We ran HSE06 ΔSCF on r2SCAN+rVV10 geometries on an F atom (bonded to Al of the surface) of reacted F2 (split into 2 × F (on Al)) on amorphous Al2O3 bearing 7.2 OH groups per square nanometer (adsorbed at a surface density of 0.90 × 10¹⁴ per cm²) (remark: not checked against measurements; one small patch, and a learned potential made the glass; the surface is metastable, as it has a lower form; other products may be lower) and found that its F 1s XPS chemical shift referenced to the F-bonded F atom of gas-phase F2 is -6.40 eV.
We ran HSE06 on r2SCAN+rVV10 geometries on layered hexagonal (held flat) Al0.83Sc0.17N with In on 8.33% of the cation sites (stress-free, one quasi-random Al36Sc8In4N48 cell) (remark: not checked against measurements) and found that its total energy difference with respect to the wurtzite phase is 183.0 meV per formula unit.
When an inhibitor layer of imidazole (bound by imidazole → C3H3N2* + ½ H2) on bare Cu(111) slab (supercell area of 1.48 nm²) is calculated with r2SCAN+rVV10 (remark: this method missed its lab check on layers' densities and losses), the reaction energy per additional molecule on increasing the coverage from 4 to 4.7 nm⁻² is -0.55 eV, the reaction energy per additional molecule on increasing the coverage from 4.7 to 5.4 nm⁻² is -0.65 eV, the reaction energy per additional molecule on increasing the coverage from 5.4 to 6.1 nm⁻² is -0.37 eV and the reaction energy per additional molecule on increasing the coverage from 6.1 to 6.7 nm⁻² is 1.39 eV.
When ZrO2:La,Nb (6.25 and 6.25 cat%, respectively) in the monoclinic P21/c phase (stress-free, Zr28La2Nb2O64 SQS supercell, one configuration) is calculated with HSE06 on r2SCAN+rVV10 geometries (remark: not checked against measurements), the top of the occupied states relative to that of the polar Pca2_1 phase, anion-aligned is -0.02 eV and the lowest unoccupied level relative to that of the polar Pca21 phase, aligned at the anions is -0.07 eV.
When a surface Rh atom (bonded to 9 Rh, and to C of the adsorbate; 0.1 Å above the adsorbate-free surface's top heavy atom; one of 3 alike) beside reacted Co(CO)3(NO) (split into C2CoNO3 (on Rh) and CO (on Rh)) on Rh(111) (clean surface) (adsorbed at a surface density of 1.01 × 10¹⁴ per cm²) is calculated with r2SCAN on r2SCAN+rVV10 geometries (remark: other products may be lower), the ground-state QTAIM charge of Rh is 0.05 e and the net Bader charge of the core-ionized rhodium atom, core-hole charge included is -0.07 e.
When cyclo[CH(SiI)CHCHCHCH] adsorbed on Si-terminated TiSi(210) (axes b < c < a) is calculated with r2SCAN+rVV10//rev-vdW-DF2 (remark: the same calculation in rev-vdW-DF2 missed its lab check), the formation energy ΔE_f with respect to gaseous HI, SiH4, CH4 and H2 is 4.29 eV.
We ran RPBE on Ru_2 cluster on the clean ZrN(100) surface (unreacted on the surface) (remark: the same calculation in r2SCAN+rVV10 missed its lab check; the program warned about an electronic state) and found that its energy of the heaped or upright form less the flat-lying form is 1.68 eV.
When the etch step (*O)3Si(OH) + HF(g) + H2O(g) → (*O)2SiF(OH) + *OH + H2O(g) (HF breaking the Si-O back bond, with H2O as the proton's relay) on a-SiO2 (1.4 free OH nm⁻²) (surface Si with pre-reaction bonds to O of 1.62, 1.63, 1.65 and 1.66 Å, of which the 1.66 Å one breaks, lateral cell area 1.45 nm²) is calculated with RPBE//r2SCAN+rVV10 (remark: not checked against measurements; one patch of a glass that a learned potential made; one site of one small amorphous model; the surface is metastable, as it has a lower form), the reaction energy from separated reactants to adsorbed products is -1.54 eV.